With DFT (r2SCAN), we obtain for H diffusion along the Σ11 (113)[1-10] symmetric tilt grain boundary in fcc Ag (remark: this method missed its lab check) a H interstitial migration barrier along [1-10] of 0.13 eV and a H interstitial migration barrier along [33-2] of 0.19 eV.
Calculations on H diffusion along the coincidence interface of Mo(110) with Si-terminated 3C-SiC(111) (commensurate 6:5 interface supercell, rotated 19.5°, SiC strained 2.3%/0.2%) with RPBE (remark: the same calculation in r2SCAN missed its lab check; an idealized interface) yield a H interstitial migration barrier along [-111] of 0.46 eV and a H interstitial migration barrier along [1-12] of 0.46 eV.
Calculations on H diffusion along the Σ9 (114)[1-10] symmetric tilt grain boundary in bcc W with RPBE (remark: the same calculation in r2SCAN missed its lab check) yield a H interstitial migration barrier along [1-10] of 0.23 eV and a H interstitial migration barrier along [22-1] of 1.07 eV.
With RPBE, we obtain for H diffusion along the Σ17 (410)[001] symmetric tilt grain boundary in fcc Cu (remark: the same calculation in r2SCAN missed its lab check) a H interstitial migration barrier along [001] of 0.15 eV and a H interstitial migration barrier along [1-40] of 0.47 eV.